At the ωB97M-V//ωB97X-D3(BJ) level, gaseous LaOF (name: fluorooxolanthanum) shows a change in the cation's energy on relaxing from the neutral's geometry of -0.36 eV.
According to DFT-HSE06, interstitial O near the interface of amorphous Al2O3 on amorphous InGaZn4O7 (5.4 Å into the amorphous Al2O3 from interface 2, bonded to 1 O at charge +2, bonded to 4 Al at charge -2) (remark: one site in one model; this method missed its lab check) has an isotropic O-17 hyperfine coupling of the atom with the most spin (charge state +2) of -44.1 MHz.
According to r²SCAN+rVV10, tetragonal (P42/nmc) Hf0.5Zr0.5O2 with La on 6.25% of the cation sites and Ta on 6.25% of the cation sites (stress-free, one quasi-random Hf14Zr14La2Ta2O64 cell) has a mean Born effective charge of La of 4.27 e, a mean Born effective charge of Hf of 5.30 e, a mean Born effective charge of Zr of 5.41 e, a mean Born effective charge of Ta of 6.10 e and a mean Born effective charge of O of -2.67 e.
At the HSE06 on r²SCAN geometries level, an O atom (bonded to 2 In and 2 Zn; 2.96 Å from the defect) at an O vacancy holding one H (charge +1; as H on metal; the missing O was bonded to 1 In, 1 Ga and 2 Zn; nearest metals In at 2.0 Å, Zn at 2.3 Å, Zn at 2.4 Å, Ga at 2.7 Å and Zn at 3.5 Å) in non-crystalline In–Ga–Zn oxide with [In]:[Ga]:[Zn] = 1:1:2 (remark: such values missed their lab check; a learned potential made the glass; includes a lasting rearrangement of the glass) shows a quadrupole coupling C_Q of ¹⁷O of 1.41 MHz.
At the a collision-limit estimate on ωB97M(2)//PBE0-D3(BJ) level, the gas-phase reaction GaH2(NHMe) → GaH2 + NHMe (remark: not checked against measurements) shows a log10 of an upper bound on the high-pressure rate constant in s⁻¹ (200 °C) of -22.3, a log10 of an upper bound on the high-pressure rate constant in s⁻¹ (300 °C) of -15.2 and a log10 of an upper bound on the high-pressure rate constant in s⁻¹ (400 °C) of -10.2.
According to optB88-vdW//rev-vdW-DF2, the dissociation of adsorbed CH3C(C)C(C)CH2 into adsorbed CH2C(C)C(C)CH2 and H on Ru(10-15) (remark: not checked against measurements) has a reaction energy (each species adsorbed separately) of -0.09 eV.
At the LAK on r²SCAN geometries level, a Zn atom (bonded to 5 O; 2.90 Å from the defect) at an O vacancy holding two H (charge +2; as one H on metal and a hydroxyl; the missing O was bonded to 1 In, 1 Ga and 1 Zn; nearest metals In at 2.0 Å, Ga at 2.0 Å, Zn at 2.5 Å, Zn at 2.9 Å and Ga at 2.9 Å) in InGaZnO4 (amorphous, quench rate = 3 K/ps) (remark: such values missed their lab check; a learned potential made the glass) shows a quadrupole coupling C_Q of ⁶⁷Zn of -15.7 MHz.
At the harmonic transition-state theory on r²SCAN+rVV10//rev-vdW-DF2 level, hydrogen transfer to the surface (Si3H8* → SiH3SiH2SiH2* + H*) on Si-terminated C54-TiSi2(111) with an initial Cl adatom density of 10.3 nm⁻² (in-plane cell area 1.36 nm²) (remark: the same calculation in rev-vdW-DF2 missed its lab check on clean surfaces' barriers; the surface itself rearranges; the layer rearranges into a lower form than its reference; an adsorbed state may be short-lived; the layer has a lower arrangement that the search missed; counts from the reactant's rearranged layer; the top may be too high, as its layer is in a higher form than the reactant's; may include a further rebuilding of the surface) shows a log10 of the backward rate constant in s⁻¹ (300 °C, per site at unit coverages) of -3.9.